## an O vacancy near the interface of amorphous Al2O3 on bixbyite In2O3(001), 0.0 Å into the amorphous Al2O3 from interface 2, at a site bonded to 2 Al + 2 In
HISS results
remark: one site in one model; the defect moves or rebonds away from this site; includes a wider rearrangement of the stack; not converged with the cell's size; a lower structure may be missing; the same calculation in HSE06 missed its lab check
EV-referenced ε(+2/0) of bixbyite In2O3: 3.29 eV